First-principles data

Sr2Mg2Sb3 (P-1, No. 2), neutral point defect V_Mg (site 2 of 2), 28-atom cell
functional: DFT-r2SCAN
average outward displacement of the defect's nearest neighbors: -0.032 Å
maximum change in position of a host atom: 0.217 Å

La3CuN3 (P4/mmm), neutral La vacancy (6-fold site), 28-atom cell
functional: DFT-r2SCAN
average outward displacement of the defect's nearest neighbors: 0.150 Å
maximum change in position of a host atom: 0.158 Å

CaCd3O4 (P4/mmm, No. 123), neutral point defect V_Ca, 32-atom cell
functional: DFT-r2SCAN
average outward displacement of the defect's nearest neighbors: 0.136 Å
maximum change in position of a host atom: 0.202 Å

Ca2ScRh7P3 (I-4m2, No. 119), neutral point defect V_P (5-fold site), 26-atom cell
functional: DFT-r2SCAN
average outward displacement of the defect's nearest neighbors: -0.059 Å
maximum change in position of a host atom: 0.132 Å

Ba3Gd4O9 (R3, No. 146), neutral point defect V_Gd (site 3 of 4), 32-atom cell
functional: DFT-PBEsol
average outward displacement of the defect's nearest neighbors: 0.299 Å
maximum change in position of a host atom: 0.339 Å

NbCoAl (Amm2, No. 38), neutral point defect V_Nb (next to 5 Al, 7 Co and 4 Nb), 36-atom cell
functional: DFT-r2SCAN
average outward displacement of the defect's nearest neighbors: -0.024 Å
maximum change in position of a host atom: 0.277 Å

In3Al5PAs7 (R3m), neutral Al-on-In antisite (site 1 of 3), 48-atom cell
functional: DFT-r2SCAN
average outward displacement of the defect's nearest neighbors: -0.143 Å
maximum change in position of a host atom: 0.162 Å

Ca3Pt4Ga4 (I-42m, No. 121), neutral point defect V_Ca (site 2 of 2), 33-atom cell
functional: DFT-r2SCAN
average outward displacement of the defect's nearest neighbors: -0.054 Å
maximum change in position of a host atom: 0.388 Å

La4Zn3Bi8 (Fmm2, No. 42), neutral point defect V_Bi (site 2 of 3), 30-atom cell
functional: DFT-PBEsol
average outward displacement of the defect's nearest neighbors: -0.035 Å
maximum change in position of a host atom: 0.181 Å

In2Al2NAs3 (Amm2, No. 38), neutral point defect Al_As (site 1 of 2), 32-atom cell
functional: DFT-r2SCAN
average outward displacement of the defect's nearest neighbors: -0.129 Å
maximum change in position of a host atom: 0.823 Å

U2SbN2 (I4/mmm, No. 139), neutral point defect V_N, 25-atom cell
functional: DFT-PBEsol
average outward displacement of the defect's nearest neighbors: 0.081 Å
maximum change in position of a host atom: 0.086 Å

ordered Ge0.4Si0.6 (Imma, No. 74), neutral point defect V_Ge (next to 2 Ge and 2 Si), 50-atom cell
functional: DFT-r2SCAN
average outward displacement of the defect's nearest neighbors: -0.265 Å
maximum change in position of a host atom: 0.402 Å